AuInSe2 (R-3m) by PBEsol → density 9.043 g/cm³, mean distance to the nearest neighbour 2.761 Å, lattice constant a 3.961 Å, lattice constant c 19.04 Å, mean distance from the Au site to its 6 nearest neighbours 2.738 Å
CuMnTi (P4/nmm) by r2SCAN → density 7.065 g/cm³, mean distance to the nearest neighbour 2.498 Å, lattice constant a 2.874 Å, lattice constant c 9.469 Å, mean distance from the Mn site to its 13 nearest neighbours 2.571 Å
As4Zr3 (I-43d), uniaxially strained by -1.6% along [001] by r2SCAN → density 7.042 g/cm³, mean distance to the nearest neighbour 2.761 Å, shortest distance from As to its first shell of neighbours 2.755 Å, longest distance from As to its first shell of neighbours 3.097 Å, mean transverse strain 0.436 %
Ni3ScSi2 (P6/mmm) by r2SCAN → density 5.949 g/cm³, mean distance to the nearest neighbour 2.398 Å, lattice constant a 4.988 Å, lattice constant c 3.590 Å, mean distance from the Sc site to its 18 nearest neighbours 3.009 Å
Bi4O12Zr3 (I4/mmm) by r2SCAN+D3(BJ) → density 8.059 g/cm³, mean distance to the nearest neighbour 2.133 Å, lattice constant a 3.988 Å, lattice constant c 33.73 Å, mean distance from the Zr site to its first shell of neighbours 2.036 Å
ruthenium disulfide (RuS2) (P4_2/mnm) by r2SCAN → density 5.277 g/cm³, mean distance to the nearest neighbour 2.320 Å, lattice constant a 5.339 Å, lattice constant c 3.646 Å, mean distance from the S site to its 3 nearest neighbours 2.329 Å [observed: RuS2 (laurite, pyrite type, Pa-3): density 6 g/cm³]
C2Nb2SiTa2 (R3m), R3m-ordered, unlike-pair fraction 21% by r2SCAN → density 10.16 g/cm³, mean distance to the nearest neighbour 2.260 Å, lattice constant a 3.125 Å, lattice constant c 69.57 Å
antiperovskite Ca3OSn (Pm-3m), under biaxial strain of +1.5% in the (110) plane by r2SCAN → density 3.675 g/cm³, mean distance to the nearest neighbour 2.624 Å, shortest distance from O to its first shell of neighbours 2.425 Å, longest distance from O to its first shell of neighbours 2.450 Å, strain normal to the (110) plane -0.539 %